DFT results

[LDA] Se8S (P1) (remark: doubtful: it includes the strain energy of another functional's geometry): mixing energy relative to Se and S in the P3121 structure = 11.51 meV per atom
[PBE0] S2 Se1 (C2, no. 5) (remark: doubtful: it includes the strain energy of another functional's geometry): mixing energy relative to Se and S in the P3121 structure = 35.12 meV per atom